Calculated properties

Si-doped m-HfO₂ (P21/c), 9.38 cat% Si, fully relaxed, single Hf₂₉Si₃O₆₄ SQS
functional: r²SCAN
remark: the monoclinic phase is strongly distorted
⟨ε^S⟩, static relative permittivity: 18.8
smallest eigenvalue of the static εr tensor at zero strain change: 15.3
intermediate principal static dielectric constant at constant strain: 18.5
largest eigenvalue of the static dielectric tensor at fixed strain: 22.6

tetragonal (P42/nmc) HfO2 with Ca on 3.12% of the cation sites and compensating vacancies on 1.56% of the O sites, clamped to the polar phase's (001) plane at -2% biaxial strain, in its own lowest orientation, one quasi-random Hf31CaO63 cell
functional: LDA
remark: the same calculation in r2SCAN+rVV10 missed its lab check
⟨ε^S⟩, static relative permittivity: 40.6
static relative permittivity perpendicular to the film plane, strain held fixed, 4-fold axis lying in the plane: 56.0
smallest eigenvalue of the static εr tensor at zero strain change: 19.4
intermediate principal static dielectric constant at constant strain: 45.6
largest eigenvalue of the static dielectric tensor at fixed strain: 56.8

rutile-phase TiO₂ containing 2 Ga in place of Ti and 1 vacant O site per 8 formula units, lowest-energy configuration found, (101) film epitaxially strained to RuO₂, space group P1, ideal rutile axes, single domain at 0 K and constant strain
functional: r²SCAN+rVV10 with PBEsol's Born charges and ε∞
remark: this method missed its lab check; for one orientation of the dopants; undoped rutile TiO2 comes out much too soft
average static dielectric constant: 75.4
total (electronic + ionic) out-of-plane dielectric constant: 74.5
total (electronic + ionic) dielectric constant along a: 97.0
static relative permittivity along the b axis: 76.5
c-axis static dielectric constant: 52.7

tetragonal (P42/nmc) ZrO2 with Ce on 6.25% of the cation sites, clamped to the polar phase's (001) plane at +2% biaxial strain, in its own lowest orientation, one quasi-random Zr30Ce2O64 cell
functional: GGA-PBEsol
remark: the same calculation in r2SCAN+rVV10 missed its lab check; the tetragonal cell is distorted, and is tetragonal only on average
⟨ε^S⟩, static relative permittivity: 20.3
static relative permittivity perpendicular to the film plane, strain held fixed, 4-fold axis lying in the plane: 22.0
smallest eigenvalue of the static εr tensor at zero strain change: 16.4
intermediate principal static dielectric constant at constant strain: 21.7
largest eigenvalue of the static dielectric tensor at fixed strain: 22.6

P21/c HfO₂ with 6.25% of the cations replaced by Cd, charge-balanced by O vacancies at 3.12% site concentration, fully relaxed, single Hf₃₀Cd₂O₆₂ SQS
functional: r²SCAN+rVV10
⟨ε^S⟩, static relative permittivity: 17.0
smallest eigenvalue of the static εr tensor at zero strain change: 14.6
intermediate principal static dielectric constant at constant strain: 17.7
largest eigenvalue of the static dielectric tensor at fixed strain: 18.7

P21/c Hf₀.₅Zr₀.₅O₂ with 6.25% of the cations replaced by Al, charge-balanced by O vacancies at 1.56% site concentration, on a (001) polar-phase template at +3% epitaxial strain, in its own energetically favored orientation, one Hf₁₅Zr₁₅Al₂O₆₃ quasirandom configuration
functional: GGA-PBEsol
remark: not checked against measurements
⟨ε^S⟩, static relative permittivity: 19.2
strain-clamped static permittivity along the film normal, with both the long axis and the twofold axis in the plane of the film: 21.1
average high-frequency dielectric constant ε∞: 4.98
smallest eigenvalue of the static εr tensor at zero strain change: 16.5
intermediate principal static dielectric constant at constant strain: 19.6
largest eigenvalue of the static dielectric tensor at fixed strain: 21.4

tetragonal ZrO₂:Sr,Mo (P42/nmc, 6.25% Sr and 6.25% Mo relative to all cations), fully relaxed, single Zr₂₈Sr₂Mo₂O₆₄ SQS
functional: r²SCAN
remark: the same calculation in r2SCAN+rVV10 missed its lab check
⟨ε^S⟩, static relative permittivity: 38.9
smallest eigenvalue of the static εr tensor at zero strain change: 24.0
intermediate principal static dielectric constant at constant strain: 44.2
largest eigenvalue of the static dielectric tensor at fixed strain: 48.5

polar orthorhombic ZrO₂ (space group Pca2_1) with 6.25% of the cations replaced by Y and 6.25% by Ta, fully relaxed, single Zr₂₈Y₂Ta₂O₆₄ SQS
functional: HSE
⟨ε^S⟩, static relative permittivity: 25.2
static dielectric tensor component ε11 at fixed strain, with 1 along the long axis a: 21.3
strain-clamped static dielectric constant εbb: 27.5
static dielectric constant along the polar c axis at fixed strain: 26.9

HfO₂ in the tetragonal P42/nmc structure with La replacing 3.12% of the cations and F replacing 1.56% of the anions, fully relaxed, single Hf₃₁LaO₆₃F SQS
functional: r²SCAN+rVV10
remark: this method missed its lab check; the tetragonal cell is distorted, and is tetragonal only on average
⟨ε^S⟩, static relative permittivity: 50.1
smallest eigenvalue of the static εr tensor at zero strain change: 18.6
intermediate principal static dielectric constant at constant strain: 52.3
largest eigenvalue of the static dielectric tensor at fixed strain: 79.3

8-formula-unit perovskite SrHfO₃ cell containing 1 Y and 1 Nb in place of Hf atoms, lowest arrangement found, stress-free, space group P-1, pseudocubic axes a ≤ b ≤ c, single domain at 0 K and fixed strain
functional: GGA-PBEsol
remark: the same calculation in r2SCAN+rVV10 missed its lab check
average static dielectric constant: 43.4
total (electronic + ionic) dielectric constant along a: 51.9
static relative permittivity along the b axis: 46.5
c-axis static dielectric constant: 31.7

Ti-doped t-HfO₂ (P42/nmc, 6.25% Ti on cation sites), fully relaxed, single Hf₃₀Ti₂O₆₄ SQS
functional: HSE
remark: the same calculation in r2SCAN+rVV10 missed its lab check; the tetragonal cell is distorted, and is tetragonal only on average; the cell is held, and may deform if free
⟨ε^S⟩, static relative permittivity: 43.6
smallest eigenvalue of the static εr tensor at zero strain change: 18.8
intermediate principal static dielectric constant at constant strain: 53.0
largest eigenvalue of the static dielectric tensor at fixed strain: 59.0

polar orthorhombic (Pca21) HfO2 with Si on 3.12% of the cation sites and uncompensated vacancies on 3.12% of the O sites, stress-free, one quasi-random Hf31SiO62 cell
functional: r²SCAN+rVV10
remark: not checked against measurements
⟨ε^S⟩, static relative permittivity: 21.5
average high-frequency dielectric constant ε∞: 5.06
static dielectric tensor component ε11 at fixed strain, with 1 along the long axis a: 19.2
strain-clamped static dielectric constant εbb: 23.3
static dielectric constant along the polar c axis at fixed strain: 21.9

monoclinic (P21/c) ZrO2 with Sb on 6.25% of the cation sites and compensating vacancies on 1.56% of the O sites, stress-free, one quasi-random Zr30Sb2O63 cell
functional: GGA-PBEsol
⟨ε^S⟩, static relative permittivity: 21.8
smallest eigenvalue of the static εr tensor at zero strain change: 18.5
intermediate principal static dielectric constant at constant strain: 22.8
largest eigenvalue of the static dielectric tensor at fixed strain: 24.1

Hf₀.₅Zr₀.₅O₂ doped with 12.5% W (cation-site basis) in the polar orthorhombic Pca2_1 phase, with 6.25% cation vacancies (cation-site basis) as charge compensation, fully relaxed, single Zr₁₄Hf₁₂W₄O₆₄ SQS
functional: r²SCAN
remark: the polar phase is strongly distorted
⟨ε^S⟩, static relative permittivity: 27.4
static dielectric tensor component ε11 at fixed strain, with 1 along the long axis a: 24.2
strain-clamped static dielectric constant εbb: 26.8
static dielectric constant along the polar c axis at fixed strain: 31.3

Ge-doped t-HfO₂ (P42/nmc, 18.8% Ge on cation sites), fully relaxed, single Hf₂₆Ge₆O₆₄ SQS
functional: GGA-PBEsol
remark: the same calculation in r2SCAN+rVV10 missed its lab check; the tetragonal cell is distorted, and is tetragonal only on average
⟨ε^S⟩, static relative permittivity: 27.9
smallest eigenvalue of the static εr tensor at zero strain change: 17.1
intermediate principal static dielectric constant at constant strain: 26.5
largest eigenvalue of the static dielectric tensor at fixed strain: 40.2

tetragonal (P42/nmc) Hf0.5Zr0.5O2 with Sr on 3.12% of the cation sites and compensating vacancies on 1.56% of the O sites, clamped to the polar phase's (111) plane at -2% biaxial strain, in its own lowest orientation, one quasi-random Zr16Hf15SrO63 cell
functional: GGA-PBEsol
remark: the same calculation in r2SCAN+rVV10 missed its lab check; the tetragonal cell is distorted, and is tetragonal only on average
⟨ε^S⟩, static relative permittivity: 29.9
zero-frequency out-of-plane permittivity, strain-clamped, with the fourfold axis roughly 55° from the film normal: 31.1
smallest eigenvalue of the static εr tensor at zero strain change: 25.1
intermediate principal static dielectric constant at constant strain: 31.4
largest eigenvalue of the static dielectric tensor at fixed strain: 33.3

TiO₂:Zn,Sb (rutile, 1 Zn_Ti + 2 Sb_Ti in 8 f.u.), minimum-energy arrangement among those tried, cell and ions relaxed to zero stress, Imm2, a ≤ b along the undistorted rutile axes, single-domain state, fixed cell, 0 K
functional: r²SCAN+rVV10 with PBEsol's Born charges and ε∞
remark: this method missed its lab check; functionals disagree over twofold along one direction; the cell is polar, so this may be a frozen ferroelectric's response; undoped rutile TiO2 comes out much too soft
average static dielectric constant: 106
total (electronic + ionic) dielectric constant along a: 142
static relative permittivity along the b axis: 142
c-axis static dielectric constant: 33.7

rutile TiO2, (101) film at -1% biaxial strain, space group P21/c, the ideal rutile cell's axes, single domain at 0 K and fixed strain
functional: LDA
remark: the same calculation in r2SCAN+rVV10 missed its lab check; functionals disagree over twofold along one direction; undoped rutile TiO2 comes out much too soft
average static dielectric constant: 193
total (electronic + ionic) out-of-plane dielectric constant: 258
total (electronic + ionic) dielectric constant along a: 170
static relative permittivity along the b axis: 157
c-axis static dielectric constant: 251

polar orthorhombic (Pca21) HfO2 with Zr on 25% of the cation sites, with the dopants filling adjacent cation planes in turn, normal to the polar phase's b axis, stress-free, Hf24Zr8O64 cell
functional: LDA
⟨ε^S⟩, static relative permittivity: 21.9
static dielectric tensor component ε11 at fixed strain, with 1 along the long axis a: 19.5
strain-clamped static dielectric constant εbb: 24.3
static dielectric constant along the polar c axis at fixed strain: 22.0

tetragonal (P42/nmc) ZrO2 with La on 6.25% of the cation sites and compensating vacancies on 1.56% of the O sites, clamped to the polar phase's (001) plane at -2% biaxial strain, in its own lowest orientation, one quasi-random Zr30La2O63 cell
functional: LDA
remark: the same calculation in r2SCAN+rVV10 missed its lab check; functionals disagree widely
⟨ε^S⟩, static relative permittivity: 39.7
static εzz at fixed strain (z along both the film normal and the fourfold axis): 22.0
smallest eigenvalue of the static εr tensor at zero strain change: 21.9
intermediate principal static dielectric constant at constant strain: 43.4
largest eigenvalue of the static dielectric tensor at fixed strain: 53.9

rutile TiO2 with 2 B for Ti and 1 O vacancy in 8 formula units, lowest arrangement found, stress-free, space group P1, the ideal rutile cell's axes a ≤ b, single domain at 0 K and fixed strain
functional: GGA-PBEsol
remark: the same calculation in r2SCAN+rVV10 missed its lab check; the rutile cell is probably only metastable; the cell is polar, so this may be a frozen ferroelectric's response; undoped rutile TiO2 comes out much too soft
average static dielectric constant: 34.3
total (electronic + ionic) dielectric constant along a: 30.6
static relative permittivity along the b axis: 30.1
c-axis static dielectric constant: 42.1

monoclinic (P21/c) HfO2 with Mg on 3.12% of the cation sites and compensating vacancies on 1.56% of the O sites, stress-free, one quasi-random Hf31MgO63 cell
functional: HSE
⟨ε^S⟩, static relative permittivity: 16.7
smallest eigenvalue of the static εr tensor at zero strain change: 14.2
intermediate principal static dielectric constant at constant strain: 17.3
largest eigenvalue of the static dielectric tensor at fixed strain: 18.6

Ga-doped tetragonal (P42/nmc) Hf₀.₅Zr₀.₅O₂ with Ga on 6.25% of cation sites and compensating vacancies on 1.56% of O sites, fully relaxed, single Hf₁₅Zr₁₅Ga₂O₆₃ SQS
functional: LDA
remark: the same calculation in r2SCAN+rVV10 missed its lab check; linear only in small fields
⟨ε^S⟩, static relative permittivity: 39.5
smallest eigenvalue of the static εr tensor at zero strain change: 20.1
intermediate principal static dielectric constant at constant strain: 46.2
largest eigenvalue of the static dielectric tensor at fixed strain: 52.3

ZrO₂ in the polar orthorhombic Pca2_1 phase, (001) epitaxial film, in-plane biaxial strain 0%
functional: r²SCAN+rVV10
remark: not checked against measurements
⟨ε^S⟩, static relative permittivity: 25.0
out-of-plane static relative permittivity of the film, strain-clamped: 26.7
average high-frequency dielectric constant ε∞: 5.06
static dielectric tensor component ε11 at fixed strain, with 1 along the long axis a: 21.4
strain-clamped static dielectric constant εbb: 27.0
static dielectric constant along the polar c axis at fixed strain: 26.7

polar orthorhombic HfO₂ (space group 29) with cation-site Ba at 3.12% and compensating O vacancies on 1.56% of the O sublattice, (111) film, +2% epitaxial strain, one Hf₃₁BaO₆₃ SQS supercell
functional: r²SCAN+rVV10
remark: not checked against measurements
⟨ε^S⟩, static relative permittivity: 23.5
out-of-plane static relative permittivity of the film, strain-clamped: 21.7
average high-frequency dielectric constant ε∞: 4.69
static dielectric tensor component ε11 at fixed strain, with 1 along the long axis a: 20.5
strain-clamped static dielectric constant εbb: 24.9
static dielectric constant along the polar c axis at fixed strain: 25.1

polar orthorhombic ZrO₂ (space group 29) with cation-site Ca at 3.12% and compensating O vacancies on 1.56% of the O sublattice, (111) film, -2% epitaxial strain, one Zr₃₁CaO₆₃ SQS supercell
functional: r²SCAN+rVV10
remark: not checked against measurements
⟨ε^S⟩, static relative permittivity: 24.3
out-of-plane static relative permittivity of the film, strain-clamped: 26.0
average high-frequency dielectric constant ε∞: 4.99
static dielectric tensor component ε11 at fixed strain, with 1 along the long axis a: 20.3
strain-clamped static dielectric constant εbb: 24.6
static dielectric constant along the polar c axis at fixed strain: 28.1

polar orthorhombic (Pca21) HfO2 with Si on 6.25% of the cation sites, stress-free, one quasi-random Hf30Si2O64 cell
functional: HSE
⟨ε^S⟩, static relative permittivity: 24.1
static dielectric tensor component ε11 at fixed strain, with 1 along the long axis a: 18.4
strain-clamped static dielectric constant εbb: 26.1
static dielectric constant along the polar c axis at fixed strain: 27.8

P42/nmc-phase Hf₀.₅Zr₀.₅O₂ with 6.25% Ga and 6.25% Sc cation substitution, compensated by vacancies on 3.12% of the O sites, fully relaxed, single Hf₁₄Zr₁₄Ga₂Sc₂O₆₂ SQS
functional: LDA
remark: the same calculation in r2SCAN+rVV10 missed its lab check
⟨ε^S⟩, static relative permittivity: 30.0
smallest eigenvalue of the static εr tensor at zero strain change: 27.3
intermediate principal static dielectric constant at constant strain: 30.6
largest eigenvalue of the static dielectric tensor at fixed strain: 32.2

Zr-substituted polar orthorhombic HfO₂ (50% of cation sites) with plane-by-plane dopant filling of adjacent cation planes normal to the Pca2_1 c axis, supercell of Hf₁₆Zr₁₆O₆₄, σij = 0 for all components
functional: r²SCAN+rVV10
⟨ε^S⟩, static relative permittivity: 22.9
static dielectric tensor component ε11 at fixed strain, with 1 along the long axis a: 20.0
strain-clamped static dielectric constant εbb: 24.9
static dielectric constant along the polar c axis at fixed strain: 23.7

Zr-doped m-HfO₂ (P21/c), 50 cat% Zr, fully relaxed, single Hf₁₆Zr₁₆O₆₄ SQS
functional: r²SCAN+rVV10
⟨ε^S⟩, static relative permittivity: 18.5
smallest eigenvalue of the static εr tensor at zero strain change: 15.1
intermediate principal static dielectric constant at constant strain: 19.3
largest eigenvalue of the static dielectric tensor at fixed strain: 21.1

rutile TiO2 with 1 Ba for Ti and 2 interstitial H in 8 formula units, lowest arrangement found, stress-free, space group Cm, the ideal rutile cell's axes a ≤ b, single domain at 0 K and fixed strain
functional: GGA-PBEsol
remark: the same calculation in r2SCAN+rVV10 missed its lab check; the rutile cell is partly reconstructed; undoped rutile TiO2 comes out much too soft
average static dielectric constant: 36.2
total (electronic + ionic) dielectric constant along a: 35.1
static relative permittivity along the b axis: 38.7
c-axis static dielectric constant: 35.0

P21/c Hf₀.₅Zr₀.₅O₂ with 12.5% of the cations replaced by Y, charge-balanced by O vacancies at 3.12% site concentration, on a (111) polar-phase template at +2% epitaxial strain, in its own energetically favored orientation, one Hf₁₄Zr₁₄Y₄O₆₂ quasirandom configuration
functional: GGA-PBEsol
remark: not checked against measurements
⟨ε^S⟩, static relative permittivity: 20.1
zero-frequency out-of-plane permittivity, strain-clamped, with long axis roughly 55° and twofold axis roughly 55° from the film normal and the normal in the obtuse monoclinic angle: 20.4
average high-frequency dielectric constant ε∞: 5.10
smallest eigenvalue of the static εr tensor at zero strain change: 17.4
intermediate principal static dielectric constant at constant strain: 20.8
largest eigenvalue of the static dielectric tensor at fixed strain: 22.1